{"formula": "Cu3In7Sn2S16", "sg": "Pmm2", "xc": "r2SCAN meta-GGA", "remark": "without LO-TO splitting", "highest optical phonon frequency at Γ [cm^-1]": 365}
{"formula": "Pb4MgIn2O8", "sg": "P-1", "xc": "r2SCAN meta-GGA", "remark": "without LO-TO splitting", "highest optical phonon frequency at Γ [cm^-1]": 592}